At the r2SCAN with HSE06 band edges level, Al₃Ca in contact with HfSiO₄ (remark: a learned potential made the glass; doubtful) shows a hole injection barrier of 5.20 eV.
According to r2SCAN with HSE06 band edges, SbTa on amorphous Al2O3 (remark: a learned potential made the glass; doubtful) has a hole injection barrier of 3.67 eV.